Task: estimate the ωB97M-V//ωB97X-D3(BJ) result for the gas-phase dissociative ionization e⁻ + MoMe5 → MoMe4 + CH3⁺ + 2 e⁻ (remark: not checked against measurements).
Answer: thermochemical threshold E_th(0 K) 10.96 eV

Task: estimate the r²SCAN result for the cobalt interstitial in m-HfO2 (most favourable atomic arrangement for each defect charge) (remark: not checked against measurements).
Answer: relaxation volume at charge +2, Fermi level at the top of the valence band 5.4 Å^3 and Ω_rel for q = +2 with E_F at the conduction-band minimum 7.2 Å^3

Task: estimate the PBEsol on HSE06 geometries result for interstitial oxygen next to interstitial oxygen in β-Ga2O3 (#12) (charge -1, spin 1/2, about Ci symmetry, nucleus: Ga with 5 O at 1.84 to 1.98 Å, 1.97 Å from the atom with the most spin, mean of 2 alike) (remark: this charge is never the stable one).
Answer: ∫(ρ↑ − ρ↓) dV over the atom's Voronoi cell -0.003 electrons

Q: What does ωB97X-D3(BJ) give for gaseous Ru(dmbd)⁻ (doublet, anion of: (2,3-dimethylbutadiene)ruthenium)?
A: The zero-point energy E_ZP is 3.882 eV.

Task: estimate the r²SCAN+rVV10//rev-vdW-DF2 result for CHCHCCCH adsorbed on Co/Si-terminated CoSi(100) precovered with 16.2 Si per nm² (1.17 nm² cell) (remark: the same calculation in rev-vdW-DF2 missed its lab check on clean surfaces; the surface itself rearranges; the layer rearranges into a lower form than its reference; an adsorbed state may be short-lived; the layer is metastable; the slab's lower magnetic state isn't used).
Answer: formation energy ΔE_f with respect to gaseous CH4 and H2 6.87 eV and change in adsorption energy relative to the clean surface (positive = weaker binding) 0.08 eV

Task: estimate the HSE06 on r²SCAN geometries result for an H on metal at an O vacancy holding two H (charge 0) in a-InGaZnO4 (cooling rate 3 K/ps) (remark: such values missed their lab check, which had only other elements; a learned potential made the glass; some sites include a lasting rearrangement of the glass).
Answer: avg. absolute ²H QCC (C_Q, 14 sites) 0.064 MHz, min abs(C_Q) for ²H over 14 sites 0.042 MHz, max. absolute ²H QCC (C_Q, 14 sites) 0.086 MHz and 1σ spread in the magnitude of C_Q(²H) across 14 sites 0.013 MHz

Task: estimate the transition-state theory on ωB97M-V//PBE0-D3(BJ) result for the gas-phase reaction Se(NHtBu)2 → Se(NH2)(NHtBu) + Me2C=CH2 (remark: not checked against measurements).
Answer: base-10 logarithm of the high-pressure limiting rate constant (in s⁻¹) at 200 °C -18.6, base-10 logarithm of the high-pressure limiting rate constant (in s⁻¹) at 300 °C -12.9 and base-10 logarithm of the high-pressure limiting rate constant (in s⁻¹) at 400 °C -8.9

Task: estimate the PBE0-D3(BJ)/SMD//B3LYP-D4 with 12 explicit outer waters result for the aqueous complexation of the [Fe(NO3)2(H2O)4]⁺ cation by the NO3⁻ anion to produce [Fe(NO3)3(H2O)2] + 2 H2O (ligand, in any protonation state: nitrate) (remark: the same calculation in ωB97M-V/SMD missed its lab check; the method's mean absolute error on like measurements is 2.2 log units).
Answer: base-10 logarithm of the binding constant K at 25 °C 2.4